Computed values

## monoclinic HfO2 (P21/c), Mg on Hf's site next to interstitial Cu, charge -3
r2SCAN results
Bader charge on a single Hf atom at 3.1 Å from the defect centre: 2.46 e
Bader charge of one O atom 3.2 Å from the defect center (lower value of the 2 types at that distance): -1.40 e
Bader charge of one O atom 3.2 Å from the defect center (higher value of the 2 types at that distance): -1.31 e
Bader charge on a single O atom at 3.3 Å from the defect centre: -1.30 e
Bader charge on a single Hf atom at 3.3 Å from the defect centre: 2.60 e
Bader charge on a single Hf atom at 3.6 Å from the defect centre: 2.45 e